Computed values

We ran r2SCAN on an O atom (bonded to 3 In and 1 Ga; 3.30 Å from the defect) at interstitial H (charge +1; as a hydroxyl; nearest metals In at 2.5 Å, In at 2.7 Å, Ga at 2.7 Å, Ga at 2.9 Å and In at 3.1 Å) in non-crystalline InGaZnO4 (remark: not checked against measurements; a learned potential made the glass; without the cell's charged background, about 0.2 eV higher per unit of positive charge; with the core hole its sign may differ) and found that its initial-state oxygen 1s core-electron binding energy minus its mean value in the film without defects is -0.02 eV and its initial-state oxygen 1s core-electron binding energy minus that of the same atom without the defect is 0.09 eV.

We ran PBEsol + Boltzmann transport with a constant relaxation time on YCI [C2/m] (r2SCAN-relaxed structure, b < a < c) (remark: the same calculation in r2SCAN missed its lab check on Hall coefficients for a constant mean free path; without dispersion, so weakly bound layers or chains may lie too far apart; so anisotropic that a polycrystal's value can lie far from the mean; numerically unsure, as it hardly conducts in one direction) and found that its ordinary Hall coefficient R0 in the weak-field limit at 295 K, averaged over directions (negative for electron-like carriers) is 15.4 ×10⁻¹⁰ m³/C.

We ran r²SCAN with semicore states on a Ga atom (bonded to 6 O at 1.89 to 2.12 Å) in amorphous indium gallium zinc oxide with an atomic ratio of In:Ga:Zn = 1:1:2 (defect-free quenched configuration #6) (remark: such values missed their lab check; a learned potential made the glass) and found that its ⁷¹Ga quadrupolar coupling constant C_Q is 12.9 MHz.

We ran LAK on r²SCAN geometries on an O atom (bonded to 3 In and 1 Zn; 3.47 Å from the defect) at interstitial H (charge +1; as a hydroxyl; nearest metals Zn at 2.6 Å, In at 2.7 Å, Zn at 2.8 Å, In at 2.9 Å and In at 3.2 Å) in amorphous indium-zinc oxide (5:1 In:Zn) (remark: such values missed their lab check; a learned potential made the glass) and found that its nuclear quadrupole coupling constant C_Q of ¹⁷O is -1.02 MHz.

When H interstitial near the amorphous HfO2/amorphous InGa3Zn2O8 interface (z = 6.0 Å into a-HfO2 (z = 0 at interface 2), nearest bonded atoms 1 O at q = +1 and 2 Hf at q = -1) is calculated with HSE06 (remark: one site in one model; one charge is only metastable; not converged with the cell's size; this method missed its lab check), the (+1/-1) charge transition level above the a-HfO2 VBM is 3.56 eV and the (+1/-1) charge transition level below the CBM of amorphous HfO2 is 1.99 eV.

When slip by 1/6[-1-12] on (111) in ZrC [Fm-3m] is calculated with LDA on r²SCAN geometries (remark: not checked against measurements; the energy rises all the way to the end), the γ_usf with in-plane atomic positions held fixed and relaxation along the plane normal is 2862 mJ/m².

We ran scalar-relativistic r²SCAN on a neutral In atom interacting with a neutral Re atom in vacuum (lowest-lying state found, unrestricted orbitals) and found that its difference between the numbers of majority- and minority-spin electrons at 2 Å is 4 and its difference between the numbers of majority- and minority-spin electrons at 2.4 Å is 4.

When layered-hexagonal ZnO with zero layer buckling imposed (wz (0001) in-plane lattice, ε∥ = +2%) is calculated with HSE06 on r²SCAN+rVV10 geometries (remark: not checked against measurements), the valence band maximum relative to that of the wurtzite film, aligned at the anions is 0.12 eV and the E_CBM − E_CBM(wurtzite film), aligned at the anions is 0.40 eV.

When Ag at the Σ7 (111) twist grain boundary in fcc Cu (0.86 solute atoms per nm²) is calculated with r2SCAN (remark: this method missed its lab check), the minimum segregation energy over all sites, relative to the most stable bulk Cu site (negative if bound) is -0.18 eV.

We ran HSE06 on aluminum-site zirconium in sapphire (aluminum(III) oxide) (global-minimum configuration found for each charge state) (remark: the supercell may bias an open shell's anisotropy; not checked against measurements) and found that its lowest principal elastic dipole moment at charge -1 and EF = Ev (positive sign: defect expands the lattice) is 14.5 eV, its intermediate principal value of the force dipole tensor (elastic dipole, positive for dilation of the crystal) in the -1 charge state, EF at the valence band top is 28.3 eV and its maximum eigenvalue of the elastic dipole tensor Pij for q = -1 and EF = E_VBM (positive = expansive) is 28.3 eV.

When gaseous Ru(dmae)2⁻ (doublet, anion of: bis(2-dimethylaminoethoxo)ruthenium) is calculated with ωB97X-D3(BJ), the Hirshfeld charge of the ruthenium atom is 0.06 e, the Hirshfeld charge on each 2-dimethylaminoethoxo ligand is -0.53 e, the Ru Hirshfeld spin population is 0.90 and the Hirshfeld spin population on each 2-dimethylaminoethoxo ligand is 0.05.

We ran r²SCAN ΔSCF on an N atom (bonded to 1 Al at 1.86 Å and 3 Ti at 1.97 to 2.03 Å; bonded to the added Al; in the electrode's outer plane) at Al on Ti's site (0.9 Å outside the electrode's outer plane) in a stack of TiN(001)–amorphous HfO2–TiN(001) junction with O added at an areal density of 5.2 nm⁻² (remark: atoms' shifts narrowly missed their lab check; one small model of the interface; the stack has a lower, rebuilt form; includes a wider rearrangement of the stack; atoms move off their sites) and found that its binding energy of the nitrogen 1s core level from the Fermi energy, calibrated using one experimental line is 395.83 eV and its ΔBE of N 1s (reference: mean line inside the electrode, defect absent) is -1.46 eV.